rev-vdW-DF2 predicts that TaCl2 on Al-terminated Al3Ta(110) has a shortest adsorbate-surface Ta-Ta bond length of 2.70 angstrom, a shortest Ta-Al distance (adsorbate Ta, surface Al) of 2.85 angstrom and an intra-adsorbate Ta–Cl bond length of 2.35 angstrom.